When the Ti-terminated rock-salt TiN(111) / bcc Mo(110) junction (listed from the bottom up, matched at 9:10 surface cells, strained by up to 0.7%, close-packed rows parallel) is calculated with PBEsol (remark: the same calculation in r2SCAN missed its lab check; an idealized interface), the work of adhesion between TiN (bottom) and Mo (top) is 5.27 J m-2.